Calculated properties

When V substituted at the Pd position in non-crystalline Pd80Si20 (mean over sites) is calculated with DFT (r2SCAN) (remark: not checked against measurements; a learned potential made the glass; only 2 sites gave a value; sites were chosen for an easy hop of the host's atom), the vacancy exchange barrier with a neighboring Pd vacancy is 0.23 eV.